{"compound": "MgSc2Ni", "space_group": "P4/mmm", "method": "revTPSS", "remark": "doubtful: it includes the strain energy of another functional's geometry", "formation energy [eV per atom]": -0.25}
{"compound": "HfTa2Mn3", "space_group": "I4/mmm", "system": "I4/mmm order with 67% unlike pairs", "method": "DFT-r2SCAN", "remark": "doubtful: it includes the strain energy of another functional's geometry", "formation energy [eV per atom]": -0.08}
{"compound": "Ti5WC2", "space_group": "Pm, no. 6", "method": "AM05", "remark": "doubtful: it includes the strain energy of another functional's geometry", "formation energy [eV per atom]": -0.43}
{"compound": "TiVCr2N4", "space_group": "Pmmm, no. 47", "method": "DFT (LDA)", "remark": "doubtful: it includes the strain energy of another functional's geometry", "formation energy [eV per atom]": -1.15}
{"compound": "BaSrSb2O6", "space_group": "Cm, no. 8", "method": "LAK", "remark": "doubtful: it includes the strain energy of another functional's geometry", "formation energy [eV per atom]": -2.27}
{"compound": "Pt6NiBi", "space_group": "P4/mmm, no. 123", "method": "DFT-r2SCAN", "remark": "doubtful", "formation energy [eV per atom]": -0.03}
{"compound": "Sc3S", "space_group": "R-3c, no. 167", "method": "SevenNet-l3i5 (machine-learned potential)", "formation energy [eV per atom]": -0.80}
{"compound": "BeMn3Te4", "space_group": "P-4m2", "method": "DFT-r2SCAN", "remark": "not the ground state", "formation energy [eV per atom]": -0.50}
{"compound": "Nb2PtAl3", "space_group": "P63/mmc", "method": "r²SCAN-L", "remark": "doubtful: it includes the strain energy of another functional's geometry", "formation energy [eV per atom]": -0.72}
{"compound": "BiAlF6", "space_group": "R-3", "method": "r²SCAN+D3(BJ)", "remark": "doubtful: it includes the strain energy of another functional's geometry", "formation energy [eV per atom]": -3.16}
{"compound": "Rb2HfClBr5", "space_group": "I4mm, no. 107", "method": "DFT-PBEsol", "formation energy [eV per atom]": -1.83}
{"compound": "CaRuCuSi2", "space_group": "F222, no. 22", "system": "chemically ordered, F222", "method": "MACE-MPA-0 (machine-learned potential)", "formation energy [eV per atom]": -0.55}
{"compound": "CeNi3B2", "space_group": "P6/mmm, no. 191", "method": "PET-OMat-S (machine-learned potential)", "formation energy [eV per atom]": -0.37}
{"compound": "Ti3Co2Au3", "space_group": "P-62m, no. 189", "method": "LAK", "remark": "doubtful: it includes the strain energy of another functional's geometry", "formation energy [eV per atom]": -0.22}
{"compound": "In3Al2Sb5", "space_group": "C2/m", "method": "DFT-PBEsol", "formation energy [eV per atom]": 0.01}
{"compound": "Mn2AlGaGe2", "space_group": "Imma", "system": "spins ferromagnetic", "method": "DFT-r2SCAN", "remark": "doubtful: it includes the strain energy of another functional's geometry", "formation energy [eV per atom]": -0.13}